First-principles data

Compound	Symmetry	System	Theory	Remark	Result
Mo2CoB2	Immm	-	HSE06	-	mean atomic volume 10.0 A^3/atom
tetragonal NaBGeO₄	I4̄	-	HSE06+BSE	-	lowest direct exciton binding energy 1.306 eV; EX (lowest bright state) 5.783 eV; 589 nm refractive index with excitonic contributions included 1.678
half-Heusler TiFeTe	-	-	PBEsol	-	lowest zone-center optical phonon frequency (negative if imaginary) 236.8 cm^-1
trigonal TiPtSe₃Te	P3m1	-	LDA	-	E_form -0.73 eV/atom
orthorhombic In₂Al₂N₃As	Cmm2	on the lattice of Ga2Al2N3As	HSE06	without LO-TO splitting	top zone-centre optical mode 737 cm^-1
tetragonal Ca₂Sc₂Si₂O	I4/mmm	-	r2SCAN	without LO-TO splitting	top zone-centre optical mode 450 cm^-1
orthorhombic Ga₅P₄Sb	Imm2	-	PBEsol	without LO-TO splitting	top zone-centre optical mode 375 cm^-1
monoclinic YInBr₆	C2	-	SCAN+rVV10	-	E_mix (ref. InBr₃ and YBr₃, both C2/m) 12.44 meV atom⁻¹
trigonal NbWSSe₃	P3m1	-	optPBE-vdW	-	DOS within ~0.2 eV of EF 0.482 states/eV per atom
low-cristobalite AlPO4	C2221	-	r2SCAN	-	largest normal-mode wavenumber at the simulation cell's Brillouin-zone center 1227 cm^-1
InGa3P3Sb	Pm	+4.5% shear strain between [010] and [100]	PBEsol	-	strain energy Es 5.433 meV atom⁻¹; shearing stress 1.670 GPa
tetragonal La₂YGa	P4/mmm	-	r2SCAN	-	E_form -0.29 eV/atom
tetragonal HfPt₂Cu	P4/mmm	-	r2SCAN	-	E_form -0.78 eV/atom
orthorhombic Ti₃Co	Immm	-	HSE06	-	lowest zone-center optical phonon frequency (negative if imaginary) 157.9 cm^-1
monoclinic Ru₃Co₂Al₅	P2/m	-	r2SCAN	-	mean atomic volume 12.5 A^3/atom
rhombohedral NaBiSn₂O₆	R3	-	HSE06	-	E_form -1.52 eV/atom